Computed values

crystal; symmetry; case; functional; lowest zone-centre optic mode frequency (negative when imaginary) [cm⁻¹]
Co2AlSi2; P-3m1; +1.5% biaxial strain parallel to (10-10), zero out-of-plane strain; HSE12s; 221.6
ordered Sr0.5Ca0.5ZrN2; P4mm; at the lattice parameters of SrCaTi2N4; DFT-HSE06; 52.61